Simulation summary

Calculations on the (S_Ge + B_Ge) complex in diamond-cubic Ge (at the measured lattice, charge 0, spin 1/2, about Cs symmetry, nucleus: Ge with 3 Ge at 2.42 to 2.43 Å, with the most spin) with HSE06 (remark: the isotropic part lacks core polarization) yield a germanium-73 hyperfine tensor eigenvalue closest to zero of -160 MHz, a ⁷³Ge hyperfine principal value A2 (ordered by magnitude) of -161 MHz and a ⁷³Ge principal hyperfine coupling constant (largest in magnitude) of -227 MHz.